Relaxed structures from a DFT study of Sc on Si's site at the Si core of the basal 90° Shockley partial in SiC (P63mc)

They can include metastable forms and reference structures, such as a clean host or a free molecule. Learned potentials proposed many of the starting structures, and made any amorphous part.

The defect in the dipole's cell (C448ScSi447, charge +1), relaxed in r2SCAN:
896
Lattice="19.5527 -20.1928 -1.5565 17.7566 20.1928 1.5522 0 0 12.3107" pbc="T T T"
Si 8.973 -2.385 -0.184
C 8.888 -5.504 -0.062
C 26.385 -2.78 -0.099
C 17.586 -17.96 -0.011
Si 19.38 -17.338 -0.007
C 19.459 -15.447 -0.009
Si 15.951 -14.782 -0.01
Si 21.248 -14.822 -0.011
C 15.974 -12.898 -0.01
C 21.284 -12.922 -0.013
Si 14.209 -12.269 -0.011
Si 19.514 -12.287 -0.011
Si 24.854 -12.309 -0.019
C 14.203 -10.399 -0.012
C 19.517 -10.397 -0.011
C 24.863 -10.397 -0.013
Si 12.428 -9.787 -0.013
Si 17.74 -9.764 -0.01
Si 23.078 -9.762 -0.012
Si 28.431 -9.756 -0.014
C 12.408 -7.915 -0.018
C 17.712 -7.874 -0.01
C 23.062 -7.857 -0.009
C 28.439 -7.821 -0.008
Si 8.881 -7.352 -0.034
Si 14.166 -7.281 -0.011
Si 19.481 -7.244 -0.009
Si 24.841 -7.213 -0.009
Si 30.237 -7.208 -0.021
C 14.124 -5.405 -0.008
C 19.423 -5.354 -0.008
C 24.792 -5.318 -0.007
C 30.271 -5.298 -0.032
Si 10.641 -4.886 -0.018
Si 5.41 -4.812 -0.021
Si 15.867 -4.748 -0.006
Si 21.185 -4.714 -0.009
Si 32.093 -4.686 -0.019
Si 26.565 -4.635 -0.015
C 10.651 -3.055 -0.008
C 5.493 -2.926 -0.018
C 15.767 -2.857 0.002
C 21.067 -2.816 -0.012
C 32.222 -2.78 -0.043
Si 13.983 -2.253 0.004
Si 3.794 -2.238 0.011
Si 19.253 -2.203 -0.004
Si 24.606 -2.167 -0.022
Si 30.44 -2.119 -0.026
C 13.784 -0.365 0.029
C 19.055 -0.315 -0.001
C 36.012 -0.301 -0.004
C 4.057 -0.345 0.072
Si 5.936 0.245 0.123
Si 11.99 0.23 0.072
Si 27.252 0.543 0.343
Si 9.406 0.206 1.202
C 8.072 -3.027 1.363
Si 25.063 0.506 1.442
C 8.969 2.097 1.414
C 20.237 -17.978 1.535
C 22.123 -15.465 1.53
C 16.812 -15.426 1.529
Si 18.591 -14.804 1.529
Si 23.924 -14.85 1.522
C 13.327 -12.878 1.529
C 18.624 -12.91 1.528
C 23.954 -12.939 1.522
Si 16.859 -12.276 1.528
Si 22.178 -12.297 1.526
C 11.548 -10.409 1.527
C 16.857 -10.396 1.528
C 22.186 -10.4 1.527
C 27.539 -10.406 1.522
Si 9.771 -9.805 1.524
Si 15.082 -9.773 1.528
Si 20.404 -9.765 1.529
Si 25.761 -9.751 1.525
C 9.762 -7.942 1.512
C 15.057 -7.892 1.526
C 20.38 -7.867 1.53
C 25.76 -7.825 1.529
Si 11.526 -7.323 1.526
Si 16.818 -7.256 1.53
Si 22.155 -7.235 1.53
Si 27.547 -7.158 1.533
C 6.256 -5.456 1.516
C 11.505 -5.463 1.53
C 16.763 -5.371 1.533
C 22.098 -5.34 1.532
C 27.548 -5.199 1.543
Si 8.029 -4.876 1.458
Si 13.237 -4.785 1.53
Si 18.516 -4.728 1.533
Si 23.87 -4.694 1.532
Si 29.439 -4.641 1.529
C 2.893 -2.87 1.542
C 13.164 -2.895 1.542
C 18.402 -2.834 1.536
C 23.747 -2.795 1.533
C 29.713 -2.802 1.522
Si 6.374 -2.357 1.527
Si 11.393 -2.309 1.527
Si 16.602 -2.217 1.543
Si 21.922 -2.191 1.533
Si 33.138 -2.177 1.527
C 21.697 -0.3 1.531
C 33.364 -0.276 1.511
Si 19.891 0.326 1.54
Si 35.174 0.343 1.531
Si 29.982 0.449 1.517
C 19.728 2.219 1.543
Si 5.186 2.798 1.545
Si 10.754 2.759 1.516
Si 16.154 2.823 1.547
Si 21.469 2.865 1.542
Si 31.885 2.921 1.543
C 5.251 4.698 1.536
C 10.689 4.662 1.531
C 16.069 4.713 1.543
C 21.399 4.747 1.546
C 31.935 4.797 1.544
Si 7.059 5.31 1.509
Si 12.47 5.318 1.54
Si 17.838 5.356 1.544
Si 28.43 5.464 1.548
C 7.078 7.231 1.527
C 12.444 7.229 1.541
C 17.8 7.25 1.544
C 23.121 7.279 1.547
C 28.427 7.324 1.543
Si 10.654 7.857 1.538
Si 16.013 7.871 1.543
Si 21.342 7.887 1.545
Si 26.652 7.919 1.548
C 10.657 9.776 1.541
C 16.008 9.766 1.544
C 21.33 9.764 1.543
C 26.643 9.776 1.538
Si 14.23 10.403 1.544
Si 19.558 10.396 1.544
Si 24.867 10.384 1.54
C 24.865 12.25 1.535
C 14.253 12.311 1.546
C 19.573 12.286 1.545
Si 16.042 12.93 1.546
Si 21.348 12.899 1.542
C 16.1 14.826 1.548
C 21.391 14.78 1.543
Si 17.896 15.45 1.549
Sc 27.633 -2.235 1.587
C 11.155 -0.42 1.593
C 1.348 -0.316 1.552
C 16.391 -0.331 1.56
Si 3.157 0.304 1.568
Si 14.568 0.286 1.584
C 3.357 2.195 1.552
C 14.383 2.179 1.551
C 30.122 2.326 1.554
C 24.931 2.358 1.554
Si 26.676 2.993 1.599
C 26.669 4.842 1.571
Si 23.148 5.403 1.551
C 18.013 17.348 1.555
Si 16.267 17.994 1.55
C 28.258 -0.133 1.702
C 6.746 -0.522 1.759
C 8.278 -0.526 2.472
Si 8.808 -2.356 2.906
Si 8.881 -7.339 3.046
C 8.877 -5.479 3.02
Si 10.615 -4.83 3.05
C 24.397 -0.258 3.017
C 30.815 -0.238 3.029
Si 7.944 2.721 2.972
C 7.956 4.644 3.026
C 17.582 -17.96 3.069
Si 19.376 -17.337 3.071
C 19.456 -15.446 3.069
Si 15.955 -14.776 3.068
Si 21.246 -14.821 3.067
C 15.977 -12.895 3.068
C 21.282 -12.921 3.066
Si 14.21 -12.272 3.069
Si 19.512 -12.287 3.067
Si 24.856 -12.311 3.058
C 14.205 -10.402 3.067
C 19.516 -10.397 3.068
C 24.865 -10.398 3.063
Si 12.43 -9.792 3.065
Si 17.739 -9.766 3.068
Si 23.079 -9.762 3.066
Si 28.431 -9.755 3.061
C 12.414 -7.925 3.06
C 17.712 -7.875 3.069
C 23.063 -7.856 3.068
C 28.439 -7.82 3.07
Si 14.168 -7.282 3.064
Si 19.48 -7.245 3.07
Si 24.843 -7.212 3.068
Si 30.237 -7.208 3.076
C 14.127 -5.406 3.065
C 19.421 -5.355 3.072
C 24.796 -5.315 3.071
C 30.272 -5.297 3.09
Si 5.41 -4.818 3.065
Si 15.866 -4.746 3.072
Si 21.184 -4.715 3.072
Si 32.096 -4.691 3.078
Si 26.568 -4.63 3.114
C 5.498 -2.94 3.073
C 10.573 -2.936 3.057
C 15.764 -2.853 3.079
C 21.062 -2.819 3.074
C 32.233 -2.791 3.099
Si 3.789 -2.247 3.081
Si 13.974 -2.247 3.086
Si 19.251 -2.204 3.076
Si 24.626 -2.163 3.08
Si 30.459 -2.122 3.06
C 13.698 -0.365 3.141
C 3.975 -0.349 3.111
C 19.049 -0.316 3.075
C 36.008 -0.299 3.079
Si 5.769 0.242 3.147
Si 0.513 0.324 3.095
Si 17.245 0.312 3.088
Si 22.539 0.355 3.057
Si 32.582 0.382 3.063
C 6.071 2.132 3.068
C 11.663 2.122 3.087
C 17.072 2.204 3.083
C 22.359 2.242 3.082
C 32.722 2.268 3.08
Si 2.494 2.833 3.094
Si 13.453 2.784 3.09
Si 18.825 2.844 3.08
Si 24.075 2.925 3.103
Si 34.5 2.881 3.08
Si 29.293 3.008 3.088
C 13.378 4.683 3.081
C 18.743 4.73 3.082
C 24.036 4.794 3.098
C 29.305 4.855 3.084
Si 9.76 5.281 3.065
Si 15.157 5.336 3.083
Si 20.501 5.374 3.083
Si 25.784 5.446 3.105
Si 31.077 5.445 3.082
C 9.758 7.21 3.075
C 15.123 7.24 3.082
C 20.465 7.261 3.083
C 25.771 7.309 3.09
Si 7.978 7.865 3.069
Si 13.333 7.862 3.082
Si 18.683 7.879 3.082
Si 23.994 7.904 3.085
Si 29.312 7.924 3.083
C 13.333 9.769 3.083
C 18.673 9.765 3.082
C 23.984 9.768 3.08
Si 11.554 10.421 3.081
Si 16.899 10.4 3.083
Si 22.211 10.39 3.081
C 11.57 12.344 3.084
C 16.92 12.298 3.084
C 22.217 12.27 3.08
Si 18.701 12.918 3.084
Si 23.99 12.869 3.074
Si 13.367 12.953 3.083
C 18.756 14.808 3.087
C 13.415 14.858 3.085
Si 20.542 15.427 3.085
Si 15.228 15.468 3.087
C 15.346 17.369 3.089
Si 18.918 17.98 3.095
Si 11.819 0.221 3.188
C 27.537 2.384 3.154
C 26.389 -2.772 3.253
Si 27.878 0.577 3.406
Si 8.341 0.215 4.294
C 8.058 -3.006 4.497
Si 30.013 0.544 4.507
C 8.798 2.083 4.503
C 20.235 -17.977 4.609
C 22.122 -15.463 4.605
C 16.807 -15.432 4.607
Si 18.589 -14.806 4.608
Si 23.923 -14.848 4.597
C 13.323 -12.886 4.608
C 18.623 -12.912 4.607
C 23.954 -12.938 4.597
Si 16.858 -12.278 4.608
Si 22.179 -12.296 4.603
C 11.548 -10.409 4.604
C 16.857 -10.397 4.608
C 22.187 -10.397 4.606
C 27.538 -10.407 4.598
Si 9.772 -9.806 4.599
Si 15.082 -9.772 4.606
Si 20.405 -9.763 4.606
Si 25.758 -9.755 4.603
C 9.763 -7.945 4.584
C 15.056 -7.89 4.605
C 20.383 -7.864 4.608
C 25.755 -7.833 4.607
Si 11.525 -7.321 4.59
Si 16.817 -7.256 4.608
Si 22.159 -7.23 4.608
Si 27.541 -7.184 4.615
C 6.257 -5.462 4.597
C 11.503 -5.457 4.583
C 16.762 -5.371 4.61
C 22.105 -5.333 4.612
C 27.53 -5.259 4.63
Si 8.02 -4.867 4.556
Si 13.243 -4.796 4.604
Si 18.515 -4.728 4.611
Si 23.877 -4.677 4.611
Si 29.335 -4.614 4.602
C 2.896 -2.865 4.622
C 13.178 -2.917 4.614
C 18.4 -2.835 4.615
C 23.741 -2.773 4.626
C 29.333 -2.636 4.585
Si 11.412 -2.363 4.627
Si 6.378 -2.298 4.609
Si 16.602 -2.218 4.618
Si 21.916 -2.185 4.618
Si 33.153 -2.176 4.619
C 1.363 -0.316 4.644
C 16.404 -0.331 4.625
C 21.693 -0.297 4.591
C 33.369 -0.278 4.613
Si 14.593 0.288 4.641
Si 19.886 0.329 4.609
Si 35.173 0.343 4.62
Si 25.118 0.392 4.593
C 3.371 2.189 4.636
C 14.399 2.181 4.624
C 19.723 2.22 4.619
C 24.964 2.284 4.631
C 30.144 2.389 4.625
Si 10.684 2.686 4.599
Si 5.207 2.784 4.629
Si 16.161 2.826 4.622
Si 21.463 2.866 4.619
Si 31.904 2.945 4.621
C 10.656 4.621 4.611
C 5.258 4.688 4.616
C 16.074 4.715 4.62
C 21.396 4.749 4.622
C 26.665 4.838 4.649
C 31.943 4.812 4.621
Si 7.066 5.296 4.588
Si 12.453 5.298 4.617
Si 17.84 5.357 4.621
Si 23.142 5.414 4.626
Si 28.429 5.454 4.632
C 7.081 7.224 4.604
C 12.436 7.218 4.618
C 17.801 7.251 4.621
C 23.118 7.287 4.624
C 28.427 7.318 4.624
Si 10.652 7.857 4.614
Si 16.014 7.871 4.62
Si 21.34 7.89 4.622
Si 26.652 7.917 4.626
C 10.657 9.777 4.618
C 16.008 9.766 4.621
C 21.328 9.765 4.62
C 26.643 9.774 4.616
Si 14.23 10.405 4.62
Si 19.557 10.396 4.621
Si 24.868 10.385 4.617
C 14.253 12.314 4.622
C 19.572 12.286 4.622
C 24.866 12.254 4.612
Si 16.042 12.931 4.623
Si 21.347 12.898 4.62
C 16.099 14.827 4.626
C 21.39 14.779 4.622
Si 17.896 15.451 4.627
C 18.013 17.35 4.634
Si 16.265 17.995 4.633
Si 27.338 -2.087 4.673
C 6.595 -0.402 4.688
Si 3.185 0.299 4.669
Si 26.671 2.983 4.673
C 11.024 -0.533 4.837
C 26.907 -0.226 4.763
C 9.482 -0.553 5.514
Si 8.973 -2.385 5.971
C 17.582 -17.963 6.144
Si 19.378 -17.339 6.148
C 19.457 -15.448 6.146
Si 15.944 -14.79 6.145
Si 21.247 -14.823 6.145
C 15.97 -12.903 6.145
C 21.283 -12.922 6.143
Si 14.207 -12.271 6.145
Si 19.513 -12.287 6.145
Si 24.853 -12.31 6.136
C 14.202 -10.4 6.144
C 19.517 -10.397 6.145
C 24.863 -10.399 6.141
Si 12.427 -9.787 6.142
Si 17.739 -9.765 6.145
Si 23.081 -9.757 6.144
Si 28.433 -9.763 6.139
C 12.407 -7.915 6.137
C 17.713 -7.874 6.146
C 23.07 -7.846 6.146
C 28.442 -7.836 6.146
Si 8.881 -7.352 6.121
Si 14.166 -7.281 6.144
Si 19.481 -7.243 6.147
Si 24.853 -7.201 6.146
Si 30.234 -7.209 6.138
C 8.888 -5.504 6.093
C 14.123 -5.405 6.147
C 19.422 -5.354 6.15
C 30.26 -5.288 6.133
Si 10.641 -4.886 6.137
Si 5.41 -4.812 6.134
Si 15.866 -4.748 6.15
Si 21.184 -4.712 6.149
Si 32.084 -4.693 6.142
C 10.651 -3.055 6.147
C 5.494 -2.926 6.137
C 32.167 -2.783 6.138
Si 30.374 -2.123 6.119
C 24.261 -0.262 6.107
C 30.654 -0.224 6.089
Si 22.493 0.354 6.135
Si 32.517 0.377 6.132
C 11.69 2.123 6.143
Si 7.956 2.725 6.091
C 7.96 4.646 6.126
Si 9.761 5.284 6.145
Si 7.979 7.865 6.146
C 24.821 -5.285 6.151
Si 26.614 -4.623 6.184
C 15.765 -2.856 6.157
C 21.057 -2.815 6.154
Si 13.982 -2.253 6.159
Si 3.795 -2.238 6.166
Si 19.247 -2.202 6.155
Si 24.63 -2.134 6.168
C 13.784 -0.365 6.184
C 4.058 -0.345 6.227
C 19.052 -0.314 6.157
C 36.012 -0.302 6.155
Si 11.99 0.23 6.227
Si 0.507 0.325 6.17
Si 17.236 0.312 6.168
C 6.102 2.141 6.184
C 17.069 2.204 6.164
C 22.351 2.245 6.155
C 32.704 2.26 6.158
C 27.52 2.358 6.223
Si 2.491 2.836 6.168
Si 13.466 2.796 6.154
Si 18.824 2.842 6.161
Si 24.069 2.934 6.153
Si 34.491 2.874 6.16
Si 29.276 2.958 6.178
C 13.383 4.689 6.156
C 18.743 4.728 6.16
C 24.032 4.799 6.16
C 29.297 4.824 6.169
Si 15.161 5.339 6.157
Si 20.501 5.373 6.161
Si 25.783 5.447 6.18
Si 31.068 5.432 6.161
C 9.76 7.212 6.152
C 15.125 7.241 6.158
C 20.465 7.26 6.161
C 25.771 7.31 6.168
Si 13.335 7.86 6.156
Si 18.683 7.878 6.16
Si 23.994 7.904 6.163
Si 29.311 7.925 6.16
C 13.335 9.766 6.158
C 18.673 9.765 6.16
C 23.984 9.769 6.157
Si 11.556 10.414 6.159
Si 16.899 10.399 6.16
Si 22.211 10.39 6.159
C 11.576 12.331 6.163
C 16.92 12.298 6.162
C 22.217 12.269 6.158
Si 13.371 12.948 6.164
Si 18.701 12.918 6.162
Si 23.991 12.866 6.153
C 13.424 14.849 6.169
C 18.756 14.809 6.164
Si 20.542 15.43 6.164
Si 15.232 15.466 6.168
C 15.354 17.366 6.177
Si 18.92 17.98 6.177
C 26.562 -2.68 6.263
Si 5.936 0.245 6.279
Si 27.193 0.548 6.502
Si 9.406 0.206 7.358
C 8.072 -3.027 7.519
Si 8.029 -4.876 7.613
Si 25.067 0.532 7.58
C 8.969 2.097 7.569
C 20.237 -17.979 7.689
C 22.123 -15.465 7.685
C 16.809 -15.43 7.684
Si 18.589 -14.805 7.683
Si 23.923 -14.85 7.677
C 13.326 -12.881 7.684
C 18.623 -12.912 7.683
C 23.954 -12.939 7.677
Si 16.858 -12.278 7.683
Si 22.179 -12.295 7.681
C 11.548 -10.409 7.682
C 16.857 -10.397 7.683
C 22.188 -10.395 7.682
C 27.538 -10.41 7.677
Si 9.771 -9.805 7.679
Si 15.082 -9.774 7.683
Si 20.406 -9.763 7.684
Si 25.759 -9.756 7.68
C 9.762 -7.942 7.667
C 15.057 -7.893 7.682
C 20.384 -7.863 7.685
C 25.758 -7.832 7.684
Si 11.526 -7.323 7.682
Si 16.817 -7.256 7.685
Si 22.16 -7.228 7.685
Si 27.547 -7.193 7.688
C 6.257 -5.456 7.671
C 11.505 -5.463 7.685
C 16.762 -5.372 7.688
C 22.107 -5.332 7.687
C 27.553 -5.271 7.698
Si 13.236 -4.785 7.686
Si 18.513 -4.728 7.688
Si 23.881 -4.681 7.688
Si 29.381 -4.663 7.686
C 2.896 -2.871 7.697
C 13.163 -2.895 7.698
C 18.394 -2.834 7.692
C 23.76 -2.784 7.689
C 29.452 -2.76 7.686
Si 6.374 -2.357 7.682
Si 11.393 -2.309 7.682
Si 16.598 -2.217 7.699
Si 21.921 -2.184 7.689
Si 33.118 -2.179 7.683
Si 27.652 -2.107 7.749
C 11.155 -0.419 7.748
C 1.35 -0.316 7.707
C 16.39 -0.33 7.716
C 21.697 -0.296 7.686
C 33.357 -0.281 7.666
Si 3.159 0.304 7.724
Si 14.568 0.286 7.74
Si 19.891 0.328 7.696
Si 35.17 0.341 7.686
Si 29.938 0.404 7.675
C 3.357 2.195 7.707
C 14.383 2.179 7.706
C 19.728 2.22 7.698
C 30.091 2.291 7.712
C 24.921 2.379 7.708
Si 5.187 2.798 7.7
Si 10.754 2.759 7.671
Si 16.154 2.823 7.702
Si 21.468 2.867 7.697
Si 31.867 2.903 7.7
C 5.251 4.698 7.691
C 10.689 4.661 7.686
C 16.069 4.713 7.699
C 21.399 4.748 7.701
C 26.668 4.846 7.728
C 31.924 4.783 7.699
Si 7.059 5.309 7.664
Si 12.47 5.317 7.695
Si 17.838 5.356 7.699
Si 23.146 5.405 7.706
Si 28.429 5.463 7.704
C 7.078 7.231 7.681
C 12.445 7.227 7.696
C 17.8 7.25 7.699
C 23.12 7.281 7.702
C 28.427 7.323 7.699
Si 10.655 7.854 7.693
Si 16.013 7.87 7.699
Si 21.342 7.888 7.7
Si 26.651 7.919 7.703
C 10.658 9.772 7.697
C 16.008 9.765 7.699
C 21.33 9.764 7.698
C 26.643 9.777 7.694
Si 14.23 10.402 7.699
Si 19.558 10.396 7.699
Si 24.866 10.384 7.696
C 24.865 12.25 7.691
C 14.254 12.309 7.702
C 19.573 12.286 7.7
Si 16.043 12.929 7.702
Si 21.348 12.898 7.697
C 16.101 14.824 7.706
C 21.391 14.78 7.698
Si 17.897 15.449 7.706
C 18.014 17.347 7.714
Si 16.268 17.993 7.712
Si 26.668 2.998 7.753
C 6.747 -0.522 7.914
C 28.165 -0.242 7.862
C 8.278 -0.526 8.628
Si 8.808 -2.356 9.062
Si 7.944 2.721 9.127
C 17.583 -17.961 9.221
Si 19.376 -17.337 9.225
C 19.456 -15.446 9.223
Si 15.955 -14.776 9.224
Si 21.246 -14.821 9.222
C 15.977 -12.895 9.223
C 21.282 -12.921 9.22
Si 14.21 -12.272 9.224
Si 19.512 -12.287 9.222
Si 24.855 -12.312 9.213
C 14.205 -10.402 9.222
C 19.517 -10.396 9.222
C 24.865 -10.4 9.218
Si 12.43 -9.792 9.22
Si 17.739 -9.766 9.222
Si 23.082 -9.758 9.221
Si 28.433 -9.763 9.218
C 12.414 -7.925 9.215
C 17.712 -7.875 9.223
C 23.07 -7.847 9.223
C 28.442 -7.836 9.226
Si 8.881 -7.339 9.201
Si 14.168 -7.282 9.219
Si 19.48 -7.244 9.224
Si 24.853 -7.203 9.224
Si 30.234 -7.209 9.229
C 8.877 -5.479 9.176
C 14.126 -5.406 9.22
C 19.421 -5.355 9.226
C 24.822 -5.29 9.224
C 30.262 -5.289 9.237
Si 5.411 -4.818 9.221
Si 10.615 -4.83 9.205
Si 15.865 -4.746 9.227
Si 21.183 -4.713 9.225
Si 32.089 -4.7 9.229
Si 26.616 -4.628 9.224
C 5.499 -2.94 9.229
C 10.573 -2.936 9.212
C 15.762 -2.853 9.235
C 21.054 -2.818 9.22
C 32.184 -2.797 9.233
C 26.565 -2.689 9.198
Si 3.79 -2.248 9.236
Si 13.973 -2.247 9.242
Si 19.247 -2.203 9.228
Si 24.664 -2.136 9.198
Si 30.403 -2.128 9.232
C 19.05 -0.316 9.231
C 36.009 -0.301 9.231
C 24.409 -0.244 9.161
C 30.797 -0.25 9.179
Si 0.514 0.323 9.249
Si 17.245 0.312 9.243
Si 22.547 0.359 9.208
Si 32.568 0.372 9.215
C 6.071 2.132 9.223
C 11.663 2.122 9.242
C 17.072 2.205 9.239
C 22.358 2.245 9.238
C 32.713 2.26 9.234
Si 2.494 2.832 9.249
Si 13.453 2.784 9.246
Si 18.826 2.844 9.236
Si 34.494 2.877 9.234
Si 29.286 3.003 9.245
C 7.956 4.643 9.182
C 13.379 4.682 9.236
C 18.743 4.73 9.237
C 29.303 4.85 9.238
Si 9.76 5.28 9.22
Si 15.158 5.336 9.238
Si 20.501 5.374 9.239
Si 31.074 5.442 9.238
C 9.759 7.209 9.23
C 15.124 7.239 9.238
C 20.465 7.261 9.239
C 25.771 7.311 9.245
Si 7.978 7.863 9.225
Si 13.334 7.861 9.237
Si 18.684 7.878 9.238
Si 23.994 7.904 9.241
Si 29.311 7.924 9.238
C 13.333 9.767 9.238
C 18.674 9.764 9.238
C 23.983 9.769 9.236
Si 11.554 10.418 9.236
Si 16.9 10.399 9.238
Si 22.211 10.39 9.237
C 11.57 12.343 9.239
C 16.921 12.297 9.239
C 22.217 12.27 9.236
Si 13.368 12.95 9.239
Si 18.702 12.917 9.239
Si 23.99 12.869 9.229
C 18.758 14.807 9.242
C 13.414 14.853 9.24
Si 20.543 15.427 9.24
Si 15.226 15.466 9.242
C 15.332 17.368 9.244
C 13.697 -0.364 9.297
C 3.975 -0.349 9.266
Si 5.769 0.242 9.302
Si 11.819 0.221 9.344
C 27.534 2.373 9.3
Si 24.072 2.931 9.258
C 24.034 4.798 9.255
Si 25.783 5.449 9.261
Si 18.922 17.979 9.25
Si 27.863 0.567 9.577
Si 8.341 0.215 10.449
C 9.763 -7.945 10.74
Si 11.525 -7.321 10.745
C 11.503 -5.457 10.738
Si 8.02 -4.867 10.712
C 8.058 -3.006 10.652
C 23.747 -2.774 10.731
Si 21.921 -2.186 10.749
C 21.703 -0.297 10.743
Si 25.12 0.391 10.75
Si 30.007 0.544 10.662
C 8.797 2.083 10.659
Si 7.066 5.296 10.744
C 20.235 -17.976 10.763
C 22.122 -15.463 10.759
C 16.811 -15.429 10.762
Si 18.591 -14.805 10.763
Si 23.923 -14.848 10.753
C 13.324 -12.884 10.763
C 18.624 -12.911 10.761
C 23.954 -12.938 10.753
Si 16.859 -12.276 10.762
Si 22.179 -12.296 10.757
C 11.548 -10.409 10.759
C 16.857 -10.396 10.762
C 22.187 -10.397 10.759
C 27.538 -10.407 10.755
Si 9.772 -9.806 10.754
Si 15.082 -9.772 10.761
Si 20.405 -9.763 10.761
Si 25.758 -9.756 10.757
C 15.056 -7.89 10.76
C 20.383 -7.864 10.762
C 25.755 -7.834 10.762
Si 16.817 -7.256 10.762
Si 22.159 -7.23 10.763
Si 27.541 -7.185 10.762
C 6.257 -5.462 10.753
C 16.762 -5.371 10.765
C 22.105 -5.334 10.761
C 27.53 -5.261 10.768
Si 13.243 -4.797 10.76
Si 18.515 -4.729 10.766
Si 23.878 -4.679 10.759
Si 29.335 -4.615 10.767
C 2.896 -2.865 10.777
C 13.177 -2.917 10.77
C 18.4 -2.835 10.769
C 29.336 -2.636 10.775
Si 11.412 -2.363 10.782
Si 6.378 -2.298 10.765
Si 16.602 -2.218 10.773
Si 33.157 -2.177 10.752
Si 27.337 -2.099 10.804
C 6.595 -0.402 10.844
C 1.363 -0.316 10.798
C 16.404 -0.331 10.781
C 33.372 -0.279 10.757
Si 3.185 0.299 10.824
Si 14.593 0.288 10.797
Si 19.891 0.329 10.764
Si 35.174 0.343 10.77
C 3.371 2.189 10.791
C 14.399 2.181 10.779
C 19.724 2.219 10.775
C 24.965 2.284 10.785
C 30.144 2.39 10.778
Si 10.684 2.686 10.755
Si 5.207 2.784 10.784
Si 16.161 2.826 10.778
Si 21.464 2.865 10.775
Si 31.903 2.945 10.776
Si 26.671 2.981 10.824
C 10.656 4.621 10.766
C 5.258 4.688 10.771
C 16.074 4.714 10.776
C 21.397 4.748 10.778
C 26.666 4.836 10.8
C 31.943 4.812 10.776
Si 12.453 5.297 10.772
Si 17.841 5.357 10.776
Si 23.142 5.414 10.784
Si 28.429 5.455 10.786
C 7.081 7.223 10.76
C 12.437 7.216 10.773
C 17.801 7.251 10.777
C 23.118 7.286 10.781
C 28.427 7.318 10.778
Si 10.653 7.855 10.77
Si 16.015 7.871 10.776
Si 21.34 7.889 10.778
Si 26.652 7.917 10.781
C 10.658 9.772 10.773
C 16.009 9.765 10.776
C 21.329 9.765 10.776
C 26.643 9.775 10.772
Si 14.231 10.404 10.776
Si 19.558 10.396 10.777
Si 24.868 10.385 10.773
C 14.254 12.311 10.777
C 19.573 12.286 10.778
C 24.866 12.254 10.768
Si 16.043 12.929 10.777
Si 21.347 12.898 10.776
C 16.101 14.825 10.778
C 21.391 14.778 10.777
Si 17.898 15.45 10.78
C 18.014 17.35 10.785
Si 16.267 17.993 10.781
C 26.896 -0.239 10.92
C 11.024 -0.533 10.993
C 9.482 -0.553 11.67
C 30.681 -0.211 12.241
Si 7.955 2.725 12.246
C 24.274 -0.274 12.263
Si 0.506 0.326 12.324
Si 17.238 0.311 12.323
Si 22.498 0.352 12.294
Si 32.53 0.382 12.282
C 6.102 2.141 12.34
C 11.69 2.123 12.298
C 17.07 2.204 12.319
C 22.354 2.243 12.312
C 32.714 2.266 12.311
Si 2.491 2.836 12.323
Si 13.466 2.796 12.309
Si 18.825 2.841 12.316
Si 24.074 2.927 12.309
Si 34.497 2.877 12.313
Si 29.284 2.966 12.333
C 7.96 4.646 12.281
C 13.383 4.689 12.312
C 18.743 4.728 12.316
C 24.035 4.794 12.318
C 29.298 4.829 12.323
Si 9.761 5.284 12.3
Si 15.161 5.339 12.313
Si 20.501 5.372 12.317
Si 25.785 5.444 12.334
Si 31.071 5.436 12.316
C 9.759 7.212 12.308
C 15.125 7.241 12.314
C 20.465 7.26 12.317
C 25.771 7.308 12.322
Si 7.979 7.865 12.302
Si 13.335 7.86 12.311
Si 18.683 7.878 12.316
Si 23.995 7.903 12.319
Si 29.312 7.925 12.315
C 13.335 9.766 12.313
C 18.673 9.765 12.316
C 23.984 9.768 12.313
Si 11.556 10.413 12.313
Si 16.899 10.399 12.316
Si 22.211 10.39 12.314
C 11.576 12.33 12.315
C 16.92 12.298 12.317
C 22.217 12.269 12.313
Si 13.371 12.947 12.317
Si 18.701 12.918 12.317
Si 23.991 12.866 12.308
C 13.425 14.848 12.317
C 18.756 14.809 12.319
Si 20.542 15.43 12.319
Si 15.233 15.465 12.318
C 15.357 17.365 12.315
Si 18.92 17.98 12.33
C 27.524 2.361 12.369
